First-principles data

glassy Ga₂O₃, O atom (bonded to 4 Ga; to 3 Ga without the defect; 3.77 Å from the defect) at an O vacancy holding one H (charge -1; as H on metal; the missing O was bonded to 4 Ga; nearest metals Ga at 1.2 Å, Ga at 1.5 Å, Ga at 3.2 Å, Ga at 3.4 Å and Ga at 3.4 Å)
functional: DFT-r2SCAN
remark: not checked against measurements; a learned potential made the glass; metals trap two of the electrons, and in HSE06 such forms are almost never as stable as charge +1; without the cell's charged background, about 0.2 eV higher per unit of positive charge; with the core hole its sign may differ
ΔE_B(O 1s, initial state) with respect to the pristine-film O average: 0.63 eV
defect-induced initial-state shift in the O 1s binding energy of the same atom: 0.11 eV

low-density a-InGaZnO₄ (ρ = 4.75 g/cm³), O atom (bonded to 2 In, 1 Ga and 1 Zn; 3.92 Å from the defect) at interstitial H (charge +1; as a hydroxyl; nearest metals Ga at 2.5 Å, Ga at 2.5 Å, Zn at 2.6 Å, In at 2.9 Å and In at 3.2 Å)
functional: DFT-r2SCAN
remark: not checked against measurements; a learned potential made the glass; the structure isn't a minimum in HSE06; without the cell's charged background, about 0.2 eV higher per unit of positive charge; with the core hole its sign may differ
ΔE_B(O 1s, initial state) with respect to the pristine-film O average: 0.29 eV
defect-induced initial-state shift in the O 1s binding energy of the same atom: 0.05 eV

In-Ga-Zn oxide (amorphous, 2:1:1 metal atomic ratio), O atom (bonded to 2 In and 1 Zn; 3.13 Å from the defect) at an O vacancy holding one H (charge +1; as H on metal; the missing O was bonded to 2 Ga and 1 Zn; nearest metals Ga at 1.8 Å, Zn at 1.9 Å, Ga at 2.6 Å, Ga at 2.7 Å and Ga at 3.7 Å)
functional: DFT-r2SCAN
remark: not checked against measurements; a learned potential made the glass; without the cell's charged background, about 0.2 eV higher per unit of positive charge; with the core hole its sign may differ
ΔE_B(O 1s, initial state) with respect to the pristine-film O average: -0.32 eV
defect-induced initial-state shift in the O 1s binding energy of the same atom: 0.12 eV

In-Ga-Zn oxide (amorphous, 2:3:1 metal atomic ratio), O atom (bonded to 1 In, 2 Ga and 1 Zn; to 1 In and 2 Ga without the defect; 2.78 Å from the defect) at an O vacancy (charge 0; the missing O was bonded to 2 In, 1 Ga and 1 Zn; nearest metals Ga at 1.6 Å, In at 1.7 Å, Zn at 2.1 Å, In at 2.5 Å and In at 3.5 Å)
functional: DFT-r2SCAN
remark: not checked against measurements; a learned potential made the glass; with the core hole its sign may differ
ΔE_B(O 1s, initial state) with respect to the pristine-film O average: 0.05 eV
defect-induced initial-state shift in the O 1s binding energy of the same atom: 0.09 eV

In-Ga-Zn oxide (amorphous, 2:1:2 metal atomic ratio), O atom (neighbours Ga at 1.84 Å (which has 5 O), Zn at 1.91 Å (4 O), In at 2.13 Å (5 O); 2.62 Å from the defect) at interstitial H (charge -1; as H on metal; nearest metals Zn at 1.8 Å, In at 1.9 Å, Zn at 2.4 Å, In at 3.3 Å and Zn at 3.4 Å)
functional: DFT-r2SCAN
remark: not checked against measurements; a learned potential made the glass; usually not the lowest form at this charge; without the cell's charged background, about 0.2 eV higher per unit of positive charge; with the core hole its sign may differ
ΔE_B(O 1s, initial state) with respect to the pristine-film O average: -0.70 eV
defect-induced initial-state shift in the O 1s binding energy of the same atom: -0.61 eV

In-Ga-Zn oxide (amorphous, 10:1:1 metal atomic ratio), O atom (bonded to 3 In; to 4 In without the defect; 3.95 Å from the defect) at interstitial H (charge +1; as a hydroxyl; nearest metals In at 2.6 Å, In at 2.6 Å, In at 3.0 Å, In at 3.1 Å and In at 3.2 Å)
functional: DFT-r2SCAN
remark: not checked against measurements; a learned potential made the glass; includes a lasting rearrangement of the glass; without the cell's charged background, about 0.2 eV higher per unit of positive charge; with the core hole its sign may differ
ΔE_B(O 1s, initial state) with respect to the pristine-film O average: -0.10 eV
defect-induced initial-state shift in the O 1s binding energy of the same atom: -0.12 eV

In-Ga-Zn oxide (amorphous, 3:1:2 metal atomic ratio), O atom (bonded to 1 In, 2 Ga and 1 Zn; 3.18 Å from the defect) at an O vacancy holding one H (charge +1; as H on metal; the missing O was bonded to 2 In, 1 Ga and 1 Zn; nearest metals Zn at 1.8 Å, In at 2.0 Å, In at 2.1 Å, Ga at 2.8 Å and Ga at 3.5 Å)
functional: DFT-r2SCAN
remark: not checked against measurements; a learned potential made the glass; without the cell's charged background, about 0.2 eV higher per unit of positive charge; with the core hole its sign may differ
ΔE_B(O 1s, initial state) with respect to the pristine-film O average: 0.60 eV
defect-induced initial-state shift in the O 1s binding energy of the same atom: -0.01 eV

In-Ga-Zn oxide (amorphous, 5:1:6 metal atomic ratio), O atom (bonded to 1 In and 3 Zn; 2.98 Å from the defect) at an O vacancy holding one H (charge +1; as H on metal; the missing O was bonded to 2 In and 2 Zn; nearest metals Zn at 2.2 Å, In at 2.2 Å, Zn at 2.6 Å, Zn at 2.6 Å and In at 2.7 Å)
functional: DFT-r2SCAN
remark: not checked against measurements; a learned potential made the glass; without the cell's charged background, about 0.2 eV higher per unit of positive charge; with the core hole its sign may differ
ΔE_B(O 1s, initial state) with respect to the pristine-film O average: 0.28 eV
defect-induced initial-state shift in the O 1s binding energy of the same atom: 0.00 eV

a-InZnO (In:Zn = 1:2), O atom (bonded to 2 In and 2 Zn; 3.73 Å from the defect) at an O vacancy (charge 0; the missing O was bonded to 2 In and 2 Zn; nearest metals In at 2.0 Å, Zn at 2.0 Å, Zn at 2.1 Å, In at 2.4 Å and Zn at 3.4 Å)
functional: DFT-r2SCAN
remark: not checked against measurements; a learned potential made the glass; it may ionize in a larger cell; with the core hole its sign may differ
ΔE_B(O 1s, initial state) with respect to the pristine-film O average: 0.14 eV
defect-induced initial-state shift in the O 1s binding energy of the same atom: 0.02 eV

In-Ga-Zn oxide (amorphous, 1:3:2 metal atomic ratio), O atom (bonded to 1 In and 2 Ga; 3.92 Å from the defect) at interstitial H (charge +1; as a hydroxyl; nearest metals Zn at 2.2 Å, Zn at 2.4 Å, Ga at 2.4 Å, Zn at 2.5 Å and Zn at 2.5 Å)
functional: DFT-r2SCAN
remark: not checked against measurements; a learned potential made the glass; without the cell's charged background, about 0.2 eV higher per unit of positive charge; with the core hole its sign may differ
ΔE_B(O 1s, initial state) with respect to the pristine-film O average: -0.01 eV
defect-induced initial-state shift in the O 1s binding energy of the same atom: -0.03 eV

amorphous In-Ga-Zn oxide (In:Ga:Zn = 5:1:3), O atom (bonded to 2 In and 1 Zn; 2.67 Å from the defect) at an O vacancy holding two H (charge +2; as one H on metal and a hydroxyl; the missing O was bonded to 3 In and 1 Ga; nearest metals Ga at 1.8 Å, In at 2.3 Å, In at 2.3 Å, In at 2.3 Å and In at 3.5 Å)
functional: DFT-r2SCAN
remark: not checked against measurements; a learned potential made the glass; without the cell's charged background, about 0.2 eV higher per unit of positive charge; with the core hole its sign may differ
ΔE_B(O 1s, initial state) with respect to the pristine-film O average: -0.18 eV
defect-induced initial-state shift in the O 1s binding energy of the same atom: -0.12 eV

amorphous In-Ga-Zn oxide (In:Ga:Zn = 3:1:1), O atom (bonded to 3 In and 1 Zn; 2.59 Å from the defect) at an O vacancy holding two H (charge 0; as two H on metals; the missing O was bonded to 2 In and 2 Zn; nearest metals Zn at 1.9 Å, In at 2.2 Å, Zn at 2.5 Å, In at 2.5 Å and Zn at 3.0 Å)
functional: DFT-r2SCAN
remark: not checked against measurements; a learned potential made the glass; with the core hole its sign may differ
ΔE_B(O 1s, initial state) with respect to the pristine-film O average: -0.17 eV
defect-induced initial-state shift in the O 1s binding energy of the same atom: 0.15 eV

amorphous In-Ga-Zn oxide (In:Ga:Zn = 1:3:6), O atom (bonded to 2 In and 2 Zn; 2.84 Å from the defect) at an O vacancy holding one H (charge +1; as H on metal; the missing O was bonded to 1 In and 2 Zn; nearest metals Zn at 1.9 Å, In at 2.1 Å, Zn at 2.4 Å, Zn at 3.0 Å and Zn at 3.0 Å)
functional: DFT-r2SCAN
remark: not checked against measurements; a learned potential made the glass; without the cell's charged background, about 0.2 eV higher per unit of positive charge; with the core hole its sign may differ
ΔE_B(O 1s, initial state) with respect to the pristine-film O average: 0.04 eV
defect-induced initial-state shift in the O 1s binding energy of the same atom: 0.16 eV

a-InGaO (In:Ga = 1:2), O atom (bonded to 3 Ga; to 1 In and 2 Ga without the defect; 2.37 Å from the defect) at an O vacancy holding two H (charge 0; as two H on metals; the missing O was bonded to 4 Ga; nearest metals Ga at 1.6 Å, Ga at 2.1 Å, Ga at 2.3 Å, Ga at 2.3 Å and Ga at 3.2 Å)
functional: DFT-r2SCAN
remark: not checked against measurements; a learned potential made the glass; with the core hole its sign may differ
ΔE_B(O 1s, initial state) with respect to the pristine-film O average: 0.06 eV
defect-induced initial-state shift in the O 1s binding energy of the same atom: 0.02 eV

a-GaZnO (Ga:Zn = 1:1), O atom (bonded to 2 Ga and 2 Zn; to 2 Ga and 1 Zn without the defect; 2.44 Å from the defect) at an O vacancy holding two H (charge 0; as two H on metals; the missing O was bonded to 2 Ga and 1 Zn; nearest metals Ga at 1.8 Å, Zn at 1.9 Å, Ga at 2.2 Å, Zn at 3.2 Å and Ga at 3.2 Å)
functional: DFT-r2SCAN
remark: not checked against measurements; a learned potential made the glass; with the core hole its sign may differ
ΔE_B(O 1s, initial state) with respect to the pristine-film O average: 0.12 eV
defect-induced initial-state shift in the O 1s binding energy of the same atom: -0.43 eV

In-Ga-Zn oxide (amorphous, 4:1:1 metal atomic ratio), O atom (neighbours Ga at 1.81 Å (which has 4 O), In at 2.18 Å (6 O), In at 2.20 Å (5 O); 2.52 Å from the defect) at an O vacancy (charge +2; the missing O was bonded to 3 In and 1 Ga; nearest metals In at 2.2 Å, Ga at 2.2 Å, In at 2.4 Å, In at 2.7 Å and Zn at 3.0 Å)
functional: DFT-r2SCAN
remark: not checked against measurements; a learned potential made the glass; includes a lasting rearrangement of the glass; without the cell's charged background, about 0.2 eV higher per unit of positive charge; with the core hole its sign may differ
ΔE_B(O 1s, initial state) with respect to the pristine-film O average: 0.19 eV
defect-induced initial-state shift in the O 1s binding energy of the same atom: 0.67 eV

In-Ga-Zn oxide (amorphous, 2:2:1 metal atomic ratio), O atom (bonded to 1 In, 1 Ga and 1 Zn; 2.95 Å from the defect) at interstitial H (charge -1; as a hydroxyl; nearest metals Zn at 2.2 Å, In at 2.5 Å, In at 2.6 Å, Ga at 2.7 Å and Zn at 2.7 Å)
functional: DFT-r2SCAN
remark: not checked against measurements; a learned potential made the glass; metals trap two of the electrons, and in HSE06 such forms are almost never as stable as charge +1; includes a lasting rearrangement of the glass; without the cell's charged background, about 0.2 eV higher per unit of positive charge; with the core hole its sign may differ
ΔE_B(O 1s, initial state) with respect to the pristine-film O average: -0.17 eV
defect-induced initial-state shift in the O 1s binding energy of the same atom: 0.10 eV

In-Ga-Zn oxide (amorphous, 4:2:3 metal atomic ratio), O atom (bonded to 1 Ga and 3 Zn; 3.86 Å from the defect) at an O vacancy (charge +2; the missing O was bonded to 2 In, 1 Ga and 1 Zn; nearest metals Zn at 2.0 Å, In at 2.2 Å, Ga at 2.3 Å, In at 2.6 Å and Zn at 3.1 Å)
functional: DFT-r2SCAN
remark: not checked against measurements; a learned potential made the glass; without the cell's charged background, about 0.2 eV higher per unit of positive charge; with the core hole its sign may differ
ΔE_B(O 1s, initial state) with respect to the pristine-film O average: -0.16 eV
defect-induced initial-state shift in the O 1s binding energy of the same atom: 0.08 eV

a-InZnO (In:Zn = 1:5), O atom (bonded to 4 Zn; 3.47 Å from the defect) at an O vacancy (charge +2; the missing O was bonded to 4 Zn; nearest metals Zn at 2.0 Å, Zn at 2.4 Å, Zn at 2.4 Å, Zn at 2.5 Å and Zn at 3.2 Å)
functional: DFT-r2SCAN
remark: not checked against measurements; a learned potential made the glass; includes a lasting rearrangement of the glass; without the cell's charged background, about 0.2 eV higher per unit of positive charge; with the core hole its sign may differ
ΔE_B(O 1s, initial state) with respect to the pristine-film O average: 0.13 eV
defect-induced initial-state shift in the O 1s binding energy of the same atom: 0.33 eV

glassy In₂O₃, O atom (of a hydroxyl; neighbours In at 2.21 Å (which has 5 O), In at 2.22 Å (5 O), In at 2.28 Å (5 O); H at 0.972 Å; 0.97 Å from the defect) at an O vacancy holding two H (charge +2; as one H on metal and a hydroxyl; the missing O was bonded to 4 In; nearest metals In at 2.1 Å, In at 2.5 Å, In at 2.8 Å, In at 2.9 Å and In at 3.5 Å)
functional: DFT-r2SCAN
remark: not checked against measurements; a learned potential made the glass; without the cell's charged background, about 0.2 eV higher per unit of positive charge; with the core hole its sign may differ
ΔE_B(O 1s, initial state) with respect to the pristine-film O average: 1.77 eV
defect-induced initial-state shift in the O 1s binding energy of the same atom: 1.81 eV

In-Ga-Zn oxide (amorphous, 1:2:1 metal atomic ratio), O atom (neighbours Ga at 1.85 Å (which has 4 O), Ga at 1.86 Å (4 O), Ga at 1.88 Å (5 O); 2.97 Å from the defect) at an O vacancy holding one H (charge +1; as H on metal; the missing O was bonded to 3 Ga; nearest metals Ga at 1.9 Å, Ga at 2.3 Å, Ga at 2.3 Å, Zn at 2.5 Å and Ga at 3.4 Å)
functional: DFT-r2SCAN
remark: not checked against measurements; a learned potential made the glass; without the cell's charged background, about 0.2 eV higher per unit of positive charge; with the core hole its sign may differ
ΔE_B(O 1s, initial state) with respect to the pristine-film O average: 0.14 eV
defect-induced initial-state shift in the O 1s binding energy of the same atom: 0.27 eV

In-Ga-Zn oxide (amorphous, 1:1:4 metal atomic ratio), O atom (bonded to 1 In and 3 Zn; 3.33 Å from the defect) at an O vacancy (charge 0; the missing O was bonded to 1 In, 1 Ga and 1 Zn; nearest metals In at 1.9 Å, Zn at 2.0 Å, Ga at 2.0 Å, Zn at 3.2 Å and Zn at 3.3 Å)
functional: DFT-r2SCAN
remark: not checked against measurements; a learned potential made the glass; it may ionize in a larger cell; with the core hole its sign may differ
ΔE_B(O 1s, initial state) with respect to the pristine-film O average: 0.02 eV
defect-induced initial-state shift in the O 1s binding energy of the same atom: -0.17 eV